Calculated properties

r2SCAN+rVV10 run on bare NiAl(110), surface Ni atom (bonded to 6 Al and 4 Ni, and to W of the adsorbate; 0.2 Å below the adsorbate-free surface's top heavy atom) beside reacted WCl6 (split into Cl4W (on Al and Ni) and 2 × Cl (on Al and Ni)), coverage 1.08 per nm² (remark: other products may be lower) finished: distance from Ni to its nearest bonded Al neighbour = 2.40 Å, longest Ni–Al bond = 2.54 Å, lower end of the Ni–Ni bond-length range = 2.74 Å, largest bonded Ni–Ni distance = 2.90 Å, distance from surface Ni to the bonded W atom of the adsorbate = 2.23 Å